{"compound": "amorphous In-Zn-O with In:Zn = 1:3", "system": "In atom (with a share of the trapped electrons; neighbours O at 2.12, 2.18, 2.28 and 2.30 Å; nearest metal Zn at 2.86 Å; 1.71 Å from the defect) at an O vacancy with one H 2.4 Å away (charge -1; as H on metal; the missing O was bonded to 1 In and 3 Zn; the metals nearest to the vacant site are In at 1.7 Å, Zn at 1.8 Å, Zn at 2.0 Å, Zn at 2.3 Å and In at 3.3 Å)", "method": "r2SCAN", "remark": "not checked against measurements; a learned potential made the glass; it may ionize in a larger cell; metals trap two of the electrons, and in HSE06 such forms are almost never as stable as charge +1; without the cell's charged background, about 0.2 eV higher per unit of positive charge; with the core hole its sign may differ", "initial-state In 1s core-level shift (CLS) from the mean In binding energy in the defect-free film [eV]": -0.23, "initial-state In 1s core-level binding energy shift relative to the same atom in the defect-free structure [eV]": 0.31}
{"compound": "bare monoclinic-phase HfO2 (001) substrate", "system": "F atom (in F3Si; bonded to Si, and to Hf of the surface) of reacted SiF4 (split into F3Si (on Hf and O) and F (on Hf)), coverage 0.95 per nm²", "method": "PBEsol ΔSCF on r²SCAN+rVV10 geometries", "remark": "its lab check passed, but had no case like this; the surface is metastable, as it has a lower form; other products may be lower", "F 1s core ionization energy (relative to the vacuum level of the surface with no adsorbate, calibrated using one experimental peak) [eV]": 693.86}
{"compound": "Ru", "space_group": "P6_3/mmc", "system": "suspended (11-20)-oriented film, 0.68 nm in thickness,, 5 atomic layers, with 5 N atoms/nm² adsorbed in an ordered layer on the top face, 300 K, current along [1-100]", "method": "r2SCAN", "remark": "not checked against measurements; magnetic here, unlike the bulk, perhaps spuriously; functionals differ widely on its moments", "ballistic conductance per width G/W at -0.2 eV relative to the Fermi level [G₀/nm]": 6.11, "ballistic conductance per width G/W at -0.1 eV relative to the Fermi level [G₀/nm]": 5.84, "ballistic conductance per width G/W at +0.1 eV relative to the Fermi level [G₀/nm]": 5.40, "ballistic conductance per width G/W at +0.2 eV relative to the Fermi level [G₀/nm]": 5.87}
{"compound": "SiH adsorbed on Ir(100)", "method": "r²SCAN+rVV10//rev-vdW-DF2", "remark": "the same calculation in rev-vdW-DF2 missed its lab check", "E_form using SiH4 gas and H2 gas as references [eV]": -3.31}
{"compound": "β-Si3N4(0001) (NH2: 6.0 nm⁻², NH: 6.0 nm⁻²)", "system": "band of the Si-N stretch of NH2 bonded to Si (one mode per cell) at the reacting site after the step N-H* + SiMe3Cl → N-SiMe2Cl* + CH4, 1.5 nm² cell", "method": "rev-vdW-DF2", "remark": "such values missed their lab check in r2SCAN+rVV10; the product may have lower forms", "harm. freq. [cm^-1]": 824}
{"compound": "the aqueous oxidation of the Si-Ge bond of SiH2(OH)-GeH3 (a cluster model of SiGe) by H2O2 with NH3", "system": "3 further explicit waters, etchant at 1 mol/L, its parts already together, multistep oxidation", "method": "PBE0-D3(BJ)/SMD//B3LYP-D4", "remark": "this method missed its lab check; ωB97M-V's barriers for Ge and SiGe are far above those from measured etch rates", "Gibbs free energy barrier at 25 °C (largest rise from the reactants or any preceding minimum) [kJ/mol]": 35.7, "base-10 logarithm of the per-bond Eyring rate in s⁻¹ at 25 °C and a pre-associated etchant concentration of 1 mol L⁻¹": 6.5}
{"compound": "gas-phase dissociative electron attachment e⁻ + CrCp(OH) → Cr(OH) + Cp⁻", "method": "PBE0-D3(BJ)//ωB97X-D3(BJ)", "remark": "not checked against measurements", "thermodynamic threshold energy at 0 K [eV]": 1.44}
{"compound": "near-interface interstitial H atom in the Al2SiO5-on-GaN(0001) stack", "system": "1.8 Å into the amorphous Al2SiO5 from interface 1, the Ga face, (0001), of GaN against Al2SiO5, bonded to 1 O at charge +1, bonded to 1 Si at charge -1", "method": "HISS", "remark": "one site in one model; includes a wider rearrangement of the stack; the H stays a proton, with its electrons on the stack's own atoms; not converged with the cell's size; its depth differs with its charge; the same calculation in HSE06 missed its lab check", "effective correlation energy U for defect charge q = 0 [eV]": -3.67}
{"compound": "2H-MoS2", "space_group": "P6_3/mmc", "system": "N substitutional on S paired with a S vacancy, 2H polytype, at the measured lattice, charge 0, Cs but nearly C3v symmetry, local vibrational mode: the 2nd highest of 3", "method": "r2SCAN", "fraction of the mode's kinetic energy localized on the defect's N atom": 0.92, "kinetic energy distribution (KED) fraction for one molybdenum atom 1.93 Å from the defect's nitrogen": 0.05, "vibration angle of the defect's N atom with respect to the c-axis [degrees]": 87}
{"compound": "θ-Al2O3", "system": "diffusion of the Sc_Al-V_Al complex, path: the lowest for long-range travel along one line, charge -3", "method": "PBEsol", "remark": "a rival form or path lies close; not checked against measurements", "migration volume (positive if pressure raises the barrier) [Å³]": -0.2, "dE_m/dε for in-plane biaxial strain, (001) plane (ε > 0 in tension) [meV/%]": -21, "strain sensitivity of the diffusion (migration) barrier, ∂Em/∂ε, uniaxial stress along [100], tension positive [meV/%]": 61}
{"compound": "H3O⁺-mediated Si–O bond hydrolysis in Si(OSiH3)2(OH)–OH (SiO2 cluster model) in aqueous solution", "system": "3 further explicit waters, etchant at 1 mol/L, associative path", "method": "LC-ωPBE-D3(BJ)/SMD//B3LYP-D4", "remark": "this method missed its lab check; the change with temperature is unreliable; probably too high, as the hydronium must stay beside the bond", "log10 of the pseudo-first-order Eyring rate constant per bond in s⁻¹ at 80 °C and 1 mol/L etchant": 0.6, "log10 of the pseudo-first-order Eyring rate constant per bond in s⁻¹ at 160 °C and 1 mol/L etchant": 1.1}
{"compound": "elementary step IrF6* → IrF5* + F* on IrAl(110) (Al/Ir termination, C2H5 precoverage 3.9 nm⁻²)", "system": "1.02 nm² cell", "method": "rev-vdW-DF2", "remark": "this method missed its lab check on clean surfaces' barriers; the clean surface's value is doubtful", "transition-state destabilisation relative to the clean surface, both energies referenced to the gas (positive = less stable) [eV]": -0.58}
{"compound": "single In adatom at a close-packed step on vicinal Cu(100)", "method": "transition-state theory on PBEsol with r²SCAN+rVV10's prefactor", "remark": "the same calculation in r2SCAN+rVV10 missed its lab check on barriers; the prefactor is assumed, and may be tenfold off", "exchange rate per path for step descent at 25 °C [s⁻¹]": 330, "exchange rate per path for step descent at 100 °C [s⁻¹]": 31000, "exchange rate per path for step descent at 250 °C [s⁻¹]": 5.4e+06, "exchange rate per path for step descent at 400 °C [s⁻¹]": 9.4e+07}
{"compound": "monoclinic ZrO2", "space_group": "P21/c", "system": "Al on Zr's site next to Al on Zr's site, charge -1, spin 1/2, about C1 symmetry, nucleus: Zr with 7 O at 2.09 to 2.25 Å, 3.42 Å from the atom with the most spin", "method": "DD-PBE0 on HSE06 geometries", "remark": "this charge is never the stable one; the isotropic part is numerically unsure by about 3 MHz; the isotropic part lacks core polarization", "⁹¹Zr Fermi contact term A_iso [MHz]": 2.61}
{"compound": "antipolar orthorhombic Pbca Hf0.5Zr0.5O2 with cation fractions of 3.12% silicon and 3.12% cerium", "system": "stress-free, one quasi-random Hf15Zr15SiCeO64 cell", "method": "r²SCAN+rVV10", "Bader charge of Si (average) [e]": 3.27, "Bader charge of Hf (average) [e]": 2.73, "Bader charge of Zr (average) [e]": 2.69, "Bader charge of Ce (average) [e]": 2.41, "Bader charge of O (average) [e]": -1.36}
{"compound": "Co(C2H2N3)(C2H3N3)(H2O)4⁺ (aq)", "system": "octahedral, quartet, ligand bound by 2 ring N, protonated at ring N; ligand, in any protonation state: 1,2,4-triazole", "method": "ωB97M-V/SMD//B3LYP-D4 with no outer waters", "E(HOMO) [eV]": -9.393, "lowest unoccupied MO energy (orbital may be spatially diffuse) [eV]": 0.579, "ΔE_solv (continuum model) [kJ/mol]": -330.9, "dipole moment about the center of mass [D]": 10.99}
{"compound": "zinc-blende ZnS", "system": "S vacancy, net spin 1 μB at charge +1 and 0 μB at charge 0", "method": "HISS", "remark": "one charge is never the lowest (negative U); such values missed their lab check", "vertical photoluminescence energy for electron capture at charge +1 [eV]": 0.94, "vertical photoionization energy for electron emission from charge state 0 [eV]": 3.67, "vertical luminescence energy for valence-band hole capture, initial defect charge 0 [eV]": 0.25, "vertical optical transition energy for hole ionization at q = +1 [eV]": 2.99}
{"compound": "otherwise H-passivated Si(001)-(2 × 1) surface", "system": "reaction SnH3* + H* → SnH2* + H2(g) (elimination from an adsorbed fragment; the group's H leaves with the other site's H) at the two atoms of one dimer (Si-SnH3 and Si-H), 2.36 nm² cell", "method": "HSE06-D3(BJ)//r²SCAN+rVV10", "remark": "not checked against measurements", "Ea [eV]": 2.08, "overall activation energy (maximum energy increase from any state to any later state, including desorption) [eV]": 2.08}
{"compound": "Pd2Si", "space_group": "P-62m", "system": "Os diffusing by the vacancy mechanism, on Pd's site, paired with a vacancy of Pd", "method": "optB86b-vdW on r²SCAN geometries", "remark": "not checked against measurements; activation energies built on it missed their lab check", "migration energy along [001] [eV]": 1.51, "Em (3D), upper bound [eV]": 1.93, "highest transition-state energy among the impurity hops, referenced to the ground-state impurity–vacancy complex [eV]": 1.51}
{"compound": "NiSi2", "space_group": "Fm-3m", "system": "La diffusing by the vacancy mechanism, on Si's site, paired with a vacancy of Si", "method": "optB86b-vdW on r²SCAN geometries", "remark": "not checked against measurements", "binding energy of the solute–vacancy pair (positive values mean binding) [eV]": 2.77}
{"compound": "β-Ga2O3", "space_group": "C2/m", "system": "S on O's site, charge +1, spin 1/2, on the O site with 3 Ga at a mean 1.91 Å, about C1 symmetry, nucleus: Ga with 3 O at 1.80 to 1.83 Å and 1 S at 2.22 Å, 2.22 Å from the atom with the most spin", "method": "PBEsol on HSE06 geometries", "remark": "this charge is never the stable one", "⁶⁹Ga nuclear quadrupole coupling eQV_zz/h [MHz]": 27.3, "integrated spin magnetization in the atom's Voronoi volume [electrons]": 0.001}
{"compound": "product complex of the gas-phase protolysis Rh(MeCp)(chd) + HI → Rh(chd)I + MeCpH", "system": "singlet; MeCpH: 1-methylcyclopentadiene, chd: 1,3-cyclohexadiene", "method": "ωB97M-V//ωB97X-D3(BJ)", "remark": "not checked against measurements", "ΔH_298 with respect to the isolated reactants [kJ/mol]": -44.9}
{"compound": "amorphous Ga-Zn oxide (Ga:Zn = 1:1)", "system": "O atom (bonded to 2 Ga; 2.80 Å from the defect) at an O vacancy with one H 2.2 Å away (charge -1; as H on metal; the missing O was bonded to 1 Ga and 3 Zn; the metals nearest to the vacant site are Ga at 1.5 Å, Zn at 1.7 Å, Zn at 1.8 Å, Zn at 2.0 Å and Ga at 3.3 Å)", "method": "r2SCAN", "remark": "not checked against measurements; a learned potential made the glass; metals trap two of the electrons; without the cell's charged background, about 0.2 eV higher per unit of positive charge; with the core hole its sign may differ", "initial-state O 1s core-level shift (CLS) from the mean O binding energy in the defect-free film [eV]": -0.77, "initial-state O 1s core-level binding energy shift relative to the same atom in the defect-free structure [eV]": -0.21}
{"compound": "CH3C(CH2)OH on W(110)", "method": "rev-vdW-DF2", "d_min(C–W), adsorbate C to surface W [Å]": 2.18, "d_min(H–W), adsorbate H to surface W [Å]": 2.06, "d_min(O–W), adsorbate O to surface W [Å]": 2.26, "internal C-H bond length of the adsorbate [Å]": 1.16, "longest carbon-carbon bond length in the adsorbate [Å]": 1.52, "internal C-O bond length of the adsorbate [Å]": 1.49}